DFT results

Formula	Space group	Case	Method	Theoretical electronic band gap [eV]	measured
LiTlP2S6	P312	-	hybrid DFT (HSE06)	1.42	-
trigonal N5 Th3 Y1	P3m1, #156	-	hybrid DFT (HSE06)	2.14	-
orthorhombic K2 O2 Zn1	Ibam, #72	-	DD-RSH-CAM with spin-orbit coupling	5.73	-
ScOs2SiC	Cmcm	-	DFT (r2SCAN)	0.00	-
trigonal Cd2 F6 Pb1	P$\bar{3}$1m, #162	-	hybrid DFT (HSE06)	4.82	-
rhombohedral Ca6 H12 W1	R$\bar{3}$, #148	-	hybrid DFT (HSE06)	1.08	-
tetragonal Ge1 La1 Pd1	P4/nmm, #129	-	DFT (r2SCAN)	0.00	-
Sr2SiSe4	P21	-	hybrid DFT (HSE06)	3.34	-
PaRu3B	Pm-3m	-	DFT (r2SCAN)	0.00	-
trigonal N2 Pa2 Te1	P$\bar{3}$m1, #164	-	hybrid DFT (HSE06)	0.00	-
trigonal F6 Sn1 Tl2	P$\bar{3}$m1, #164	-	hybrid DFT (HSE06)	5.49	-
BaSrLaCu2O6	I4mm	no spin	DFT (r2SCAN)	0.00	-
tetragonal O1 Zn1	P4$_2$/mnm, #136	-	hybrid DFT (HSE06)	2.53	O1 Zn1 (phase not stated): band gap 3.2 eV (near room temperature)
monoclinic Br2 O1 Ta1	C2/m, #12	-	HSE06+D3	1.81	-
defect chalcopyrite CdAl$_2$Te$_4$	I$\bar{4}$, #82	-	an optimally tuned hybrid with spin-orbit coupling	2.55	-
orthorhombic Ba1 O3 Zn2	Immm, #71	-	hybrid DFT (HSE06)	3.16	-